DFT results

Zr3Te (I-4), (110) surface by r2SCAN meta-GGA -> energy of fluorine adsorption with the regularized-restored SCAN (r²SCAN) functional -2.22 eV
ScCsSe2 (#194), point defect V_Se⁰ by r2SCAN+rVV10 -> vacancy-induced Δμ_tot 1.02 μ_B